Computed values

Q: What does AM05 give for LuScNi2Ga4 (space group Amm2) (remark: doubtful: it includes the strain energy of another functional's geometry)?
A: The ΔEf is -0.69 eV per atom.

Task: estimate the DFT (r2SCAN) result for CaYIr2Ga (space group Imm2).
Answer: ΔEf -0.79 eV per atom

Task: estimate the DFT (r2SCAN) result for TiCoPtAl (space group P4222).
Answer: ΔEf -0.66 eV per atom

Task: estimate the DFT (r2SCAN) result for LuTaO4 (space group Cmc21).
Answer: ΔEf -3.45 eV per atom

Task: estimate the MS-B86bl result for AuIn8 (space group I4/mmm) (remark: doubtful: it includes the strain energy of another functional's geometry).
Answer: ΔEf -0.01 eV per atom

Task: estimate the DFT (r2SCAN) result for Mg4CuSe5 (space group Immm).
Answer: ΔEf -1.13 eV per atom

Q: What does DFT (PBEsol) give for CaSbO3 (space group C2/m)?
A: The ΔEf is -2.13 eV per atom.

Q: What does hybrid DFT (HSE06) give for Ca2SeF2 (space group P-3m1)?
A: The ΔEf is -3.27 eV per atom.

Task: estimate the HSE06+D3(BJ) result for ZrTiSe2Te2 (space group P-3m1) (remark: doubtful: it includes the strain energy of another functional's geometry).
Answer: ΔEf -1.17 eV per atom

Q: What does DFT (r2SCAN) give for Pt2RhCoAl4 (space group Cmmm)?
A: The ΔEf is -0.92 eV per atom.

Q: What does MS2 give for Rb2Sb2SSe3 (space group P1) (remark: doubtful: it includes the strain energy of another functional's geometry)?
A: The ΔEf is -0.75 eV per atom.

Q: What does DFT (LDA) give for Sc6PtS2 (space group P-62m) (remark: doubtful: it includes the strain energy of another functional's geometry)?
A: The ΔEf is -1.19 eV per atom.

Q: What does SevenNet-0 (machine-learned potential) give for Ca2TaCo4Si3 (space group P-4m2)?
A: The ΔEf is -0.50 eV per atom.

Q: What does MS-PBEl give for ZrMn6AlIn3Sn2 (space group P-6m2) (FM spin arrangement) (remark: doubtful: it includes the strain energy of another functional's geometry)?
A: The ΔEf is -0.05 eV per atom.

Q: What does optB88-vdW give for Hg2PbSiAs4 (space group I-42m) (remark: doubtful: it includes the strain energy of another functional's geometry)?
A: The ΔEf is 0.15 eV per atom.

Q: What does DFT (r2SCAN) give for Pb4N2Se (space group Cmcm)?
A: The ΔEf is 0.24 eV per atom.